Simulation summary

formula, symmetry, system, functional, remark, result
ZrSiO4 (zirconium orthosilicate), "I4_1/amd, No. 141", "nitrogen incorporated on the oxygen sublattice, charge 0, spin 1/2, about Cs symmetry, nucleus: N with 1 Si at 1.71 Å and 2 Zr at 2.19 to 2.28 Å, part of the defect and with the most spin", DFT-HSE06, -, spin-up minus spin-down p occupation in the atom's PAW sphere 0.536 electrons
polar orthorhombic (Pca21) Hf0.5Zr0.5O2 with Ce on 9.38% of the cation sites, -, "stress-free, one quasi-random Zr15Hf14Ce3O64 cell, uniform polarization reversal through the tetragonal structure", DFT-r2SCAN, the same calculation in r2SCAN+rVV10 missed its lab check; real films switch at far lower fields, "intrinsic coercive field from the maximum slope of the switching path, forward 10.7 MV/cm; intrinsic switching field from the maximum slope of the energy path, backward 10.3 MV/cm"
gaseous Mo(C6H6)(CO)3, -, name: (benzene)tricarbonylmolybdenum, B2GP-PLYP-D3(BJ)//ωB97X-D3(BJ), not checked against measurements, vertical ionisation energy (VIE) 7.74 eV; AIE 7.43 eV; AEA 0.34 eV; negative-ion vertical detachment energy 0.97 eV
thermal atomic layer deposition of iridium on the Ir(111) surface from Ir(EtCp)(chd) followed by H2, -, "doses: 10 Pa for 2 s then 100 Pa for 10 s, with 5 s purges, chd: 1,3-cyclohexadiene", a mean-field microkinetic model on rev-vdW-DF2 (worse than guessing on published processes), "this model missed its lab check; the model has no sink for the precursor's carbon, so any that stays limits growth; no growth of Ir; that may be false, as this functional puts deposition too far uphill", net growth per cycle (GPC) of Ir at 100 °C 0.00 atoms/nm²; net growth per cycle (GPC) of Ir at 200 °C 0.00 atoms/nm²
gaseous B(OH2)⁺, -, "singlet, cation of: aquaboron", ωB97X-D3(BJ), -, Hirshfeld charge of the boron atom 0.40 e; Hirshfeld charge on the aqua ligand 0.60 e
alpha-Al2O3, R-3c, "C on O's site, charge +3, spin 1/2, about C1 symmetry, nucleus: Al with 5 O at 1.85 to 1.97 Å and 1 C at 2.18 Å, 2.18 Å from the atom with the most spin", DD-PBE0 on HSE06 geometries, the isotropic part lacks core polarization, isotropic component of the aluminum-27 hyperfine interaction 12.6 MHz; ²⁷Al anisotropic hyperfine constant b (A∥ = a + 2b) 6.09 MHz
EI fragmentation MoO2Cl2(AsH3) + e⁻ → [AsH3]⁺ + MoO2Cl2 + 2e⁻ (gas phase), -, -, B2GP-PLYP-D3(BJ)//ωB97X-D3(BJ), not checked against measurements, thermodynamic threshold energy at 0 K 9.87 eV
Si2N2O (disilicon dinitride oxide), "Cmc2_1, No. 36", "complex formed by boron incorporated on the silicon sublattice and a vacant nitrogen site, charge -1, spin 1/2, about C1 symmetry, nucleus: Si with 1 O at 1.65 Å, 2 N at 1.74 to 1.77 Å and 1 Si at 2.48 Å, 3.43 Å from the atom with the most spin", r²SCAN on HSE06 geometries, this charge is never the stable one, Voronoi spin population of the atom 0.165 electrons
beta-silicon nitride, -, "germanium incorporated on the nitrogen sublattice, on the N site with 3 Si neighbours at a mean 1.74 Å, net spin 0 μB at charge +3 and 1 μB at charge +2, in a metastable form at charge +2", DD-r²SCAN + one-dimensional multiphonon theory with HSE06 coupling, "it has rearranged away from the named sites; one charge is never the lowest (negative U); the repulsion is overstated; such values missed their lab check badly, and real capture can be far faster", "direct multiphonon hole capture cross-section at 300 K, charge state +2 2e-22 cm²"
one Pd atom on free-standing graphene with a Stone-Wales defect, -, -, rev-vdW-DF2 on r²SCAN+rVV10 geometries, the same calculation in r2SCAN+rVV10 missed its lab check, "binding energy at the global-minimum site with respect to the free atom, positive if bound 1.74 eV; energy at the most stable site relative to an adatom on the pristine sheet -0.43 eV"
baddeleyite-type hafnia, -, "molybdenum at an interstitial site, charge +3, spin 1/2, about C1 symmetry, nucleus: Hf with 7 O at 2.06 to 2.21 Å, 2.89 Å from the atom with the most spin", DD-PBE0 on HSE06 geometries, hardly checked against measurements for such a metal; the isotropic part lacks core polarization, ¹⁷⁷Hf isotropic hyperfine parameter a_iso -7.63 MHz; ¹⁷⁷Hf anisotropic hyperfine parameter b (A∥ = a + 2b) 2.12 MHz
amorphous 1:1:2 indium-gallium-zinc oxide, -, "O atom (neighbours Zn at 1.84 Å (which has 3 O), Zn at 1.95 Å (4 O), Zn at 2.16 Å (5 O), In at 2.21 Å (6 O)), defect-free, quenched sample 1", HSE06 ΔSCF on r²SCAN geometries, not checked against measurements; a learned potential made the glass, O 1s core-level binding energy shift relative to the O average in the defect-free film -0.44 eV
beta-gallium(III) oxide, "C2/m, No. 12", "complex formed by germanium incorporated on the gallium sublattice and a native oxygen interstitial, charge -1, on the Ga site with 4 O at 1.84 to 1.87 Å", DFT-r2SCAN, "such values missed their lab check, which had only other elements", "initial-state Ga 2p BE shift vs. pristine bulk (one atom, 2.2 Å from defect center) -0.77 eV; initial-state Ga 2p BE shift vs. pristine bulk (one atom, 2.3 Å from defect center) -0.28 eV; initial-state Ga 2p BE shift vs. pristine bulk (one atom, 3.0 Å from defect center) -0.15 eV; initial-state Ga 2p BE shift vs. pristine bulk (one atom, 3.4 Å from defect center) -0.18 eV; Ga 2p binding energy shift from the defect-free crystal in the initial-state approximation, for one atom 3.7 Å from the defect centre (lower value of 2 site types at this distance) -0.63 eV; initial-state chemical shift of the gallium 2p binding energy, referenced to the perfect lattice, for the atom with the higher value of 2 distinct kinds lying 3.7 Å from the centre of the defect -0.22 eV"
"initially bare anatase TiO2(101), after replacing 0.9 O per nm² by 2 F each", -, 1.16 nm² cell, r²SCAN+rVV10, -, "pre-modification mean Bader charge of surface Ti that becomes bonded to 1 added F 2.33 e; q_Ti from Bader analysis, averaged over surface Ti with 1 bonded added F, after modification 2.38 e; initial mean bond distance to back-bonded O neighbors, intact bonds, for surface Ti that takes up 1 added F 1.999 angstrom; mean d(Ti–O) of intact back bonds, post-modification, surface Ti with 1 added F 1.941 angstrom"
Cl in place of one Si atom in the top plane of the Ni/Si-terminated NiSi(111) surface, -, axes b < a < c, RPBE on rescaled rev-vdW-DF2 geometries, "the same calculation in rev-vdW-DF2 missed its lab check on pure metals; metastable, as the impurity lies lower away from the site", "substitution energy of Cl for Si (Cl referenced to gas-phase HCl minus ½ H2, Si to solid Si) 0.68 eV; segregation energy ΔE_seg referenced to a like site 4.9 Å beneath the surface (negative values favour this site) -2.82 eV"
the aqueous cleavage of the Si-O bond of Si(OSiH3)2(CH3)-OSiH3 (a cluster model of a low-k organosilicate) by NH2O⁻, -, "3 further explicit waters, etchant at 1 mol/L, associative path", ωB97M-V/C-PCM//B3LYP-D4, this method missed its lab check, "G_rel of the reactant complex (RC) at 25 °C, with the infinitely separated reactants set to zero 41.8 kJ/mol; first transition-state free energy referenced to the reactants at infinite separation (silicon–oxygen bond formation, 25 °C) 47.1 kJ/mol; G(adduct intermediate) − G(separated reactants) at 25 °C 3.4 kJ/mol; Gibbs free energy of TS2 (Si–O bond cleavage) relative to the separated reactants at 25 °C 45.0 kJ/mol; Gibbs free energy change from the separated reactants to the product complex at 25 °C 7.1 kJ/mol"